Calculated properties

formula & case & functional & remark & result \\
\hline
isolated slab with 5 metal-atom layers built from bulk P21/c ZrO$_2$ in the (111) orientation & O → NH substitution, 2 per 49 Å² on each side & PBEsol on r2SCAN+rVV10 geometries & not checked against measurements & E$_{surf}$ (mean of both faces, relative to the crystal and free NH3 and H2O at 0 K) 1.85 J/m²; relative energy ΔE with the bulk m-phase (P21/c) and isolated NH$_3$ and H$_2$O at 0 K as reference states 572.1 meV per cation; surface functionalization energy per O replaced by NH (from the bare film, reactant NH$_3$, byproduct H$_2$O, negative if downhill) 0.882 eV \\
freestanding rutile-type TiO$_2$ (P42/mnm) nanosheet with (001) faces and a thickness of 3 cation layers & symmetry-restricted, without adsorbates & HSE06 on r2SCAN+rVV10 geometries & not checked against measurements; keeps its phase only while its symmetry is held & E$_{surf}$ (mean of both faces) 2.16 J/m²; size of the vacuum-level shift from one face to the other 0.00 eV \\
freestanding (100)-oriented antipolar Pbca HfO$_2$ thin film with a thickness of 6 cation layers & top and bottom surfaces each with 1 additional O bonded as peroxide per 26 Å² in-plane cell, indices in the 10.0 × 5.2 × 5.0 Å basis & LDA on r2SCAN+rVV10 geometries & not checked against measurements & E$_{surf}$ (mean of both faces, relative to the crystal and free O2 at 0 K) 2.14 J/m²; ΔE vs. bulk m-phase (P21/c) and free O$_2$ at 0 K 615.5 meV per cation; E$_{rel}$ of the parent crystal (reference: bulk monoclinic P21/c) 28.9 meV per cation; ΔE$_{rxn}$ for bare film + O$_2$ → surface peroxide, per O added (negative if exothermic) -0.039 eV; size of the vacuum-level shift from one face to the other 0.00 eV \\
isolated slab with 4 metal-atom layers built from bulk P21/c Hf$_{0.5}$Zr$_{0.5}$O$_2$ in the (100) orientation & clean surfaces, Hf and Zr occupying alternate lattice planes & r2SCAN+rVV10 & not checked against measurements & E$_{surf}$ (mean of both faces) 2.05 J/m²; relative energy with the bulk monoclinic (P21/c) phase set to zero 879.6 meV per cation; size of the vacuum-level shift from one face to the other 0.00 eV \\